formula; space group; functional; formation energy [eV/atom]
BaAu4Bi; F-43m; r²SCAN; -0.40
monoclinic Pd7Pt3Cu2 intermetallic; P2/m, monoclinic; r²SCAN; 0.01
tetragonal titanium palladium silicide (Ti2PdSi2); P4/mbm, tetragonal; r²SCAN; -0.81
tetragonal silver iron gallium telluride (AgFe2GaTe4); I-42m, tetragonal; r²SCAN+rVV10; -0.12
monoclinic C18H13BrN2O2; Pc, monoclinic; r²SCAN+rVV10; -0.08
monoclinic europium ytterbium cobalt carbide (Eu2YbCoC4); C2/m, monoclinic; r²SCAN; -0.21
triclinic C14H15NO4; P-1, triclinic; r²SCAN+rVV10; -0.31
Hf2FeCoRh2Al2; P-4m2; r²SCAN; -0.75
rhombohedral nickel titanium fluoride (NiTiF6); R-3, rhombohedral; r²SCAN+U; -3.15
monoclinic Ta2Nb3Ru2 intermetallic; C2/m, monoclinic; r²SCAN; -0.28
Fr2LiCr3F12; R-3m; r²SCAN+U; -3.11
orthorhombic Cu2Au3Zn4 intermetallic; Immm, orthorhombic; r²SCAN; -0.09
tetragonal La4Co3In16 intermetallic; P4/mmm, tetragonal; r²SCAN; -0.39
Y2Ni5Si3; Ibam; r²SCAN; -0.71
BaNi2In2; C2/m; r²SCAN; -0.29
triclinic Ti3O8S; P1, triclinic; r²SCAN+U; -2.68
orthorhombic bismuth copper selenide (BiCu6Se6); Pnma, orthorhombic; r²SCAN; -0.21
monoclinic thallium cobalt tantalum sulfide (TlCoTaS3); P21/m, monoclinic; r²SCAN; -0.84
tetragonal SrRh2Zn2 intermetallic; I4/mmm, tetragonal; r²SCAN; -0.35
monoclinic rubidium sodium thallium iodide (RbNa2TlI4); P2/m, monoclinic; r²SCAN+rVV10; -1.32
orthorhombic ReBaO4Cl; Pmn21, orthorhombic; r²SCAN; -2.39
tetragonal Y2CuZn3Al4 intermetallic; P-4m2, tetragonal; r²SCAN; -0.43
monoclinic nickel palladium arsenide (NiPdAs6); C2/m, monoclinic; r²SCAN; -0.20
monoclinic cesium potassium silver chloride (Cs3K2AgCl6); C2/m, monoclinic; r²SCAN+rVV10; -1.98